Simulation summary

O8TiZr3 [#215], (001) in-plane biaxial strain of +2.4%
functional: HSE06
remark: doubtful: two programs disagree under PBEsol
reciprocal of the direction-averaged inverse hole effective mass: 2.519 mₑ

Ge2I6Sr [#12], (001) in-plane biaxial strain of +2%, no out-of-plane cell relaxation
functional: LDA
ΔE vs. the undeformed cell: 3.948 meV/atom
mean biaxial stress (tension positive): 0.804 GPa